Simulation summary

At the rigid-ion Morse (force field) level, SnGeO4 [Cmmm] (-2% biaxial strain in the (001) plane) shows an energy relative to the unstrained cell of 13.25 meV/atom and a mean in-plane stress, positive in tension of -10.24 GPa.

According to DFT (r2SCAN), TiTaSiGe [Pmm2, #25] has a longest distance from Si to its first shell of neighbours of 2.714 Å.

According to DFT (LDA), InScMn2O6 [P-3m1, #164] (-2.4% biaxial strain in the (0001) plane) has a net moment of 0.7 μB per atom.

According to WC, Cu2InAlO4 [P-3m1, #164] has a volume of 12 Å³ per atom.